DFT results

r²SCAN+rVV10 predicts that Tl5UTe5 [P-1] has an effective electron mass at 3° to the a direction of 1.4 m_0, an effective mass of electrons (22° from the normal to the a–c plane) of 3.0 m_0 and an effective mass of electrons along the ab-plane normal of 31 m_0.
r²SCAN gives Zr11Co4Zn9 [Cmmm] a principal EFG component Vzz at the Co site of 7.00 ×10²¹ V/m², an electric field gradient asymmetry η at the cobalt nucleus of 0.80, an absolute value of the nuclear quadrupole coupling constant of cobalt of 71.1 MHz and a max. NQR freq. (Co) of 14.2 MHz.